Simulation summary

## [Ni(C7H5O2)(H2O)5]⁺ in aqueous solution, octahedral, triplet, ligand bound by 1 carboxyl O; ligand, in any protonation state: benzoate
ωB97M-V/SMD//B3LYP-D4 with no outer waters results
Wiberg bond order from Ni to the ligand's carboxyl O: 0.21
lowest Wiberg bond order from Ni to water: 0.15
highest Wiberg bond order from Ni to water: 0.18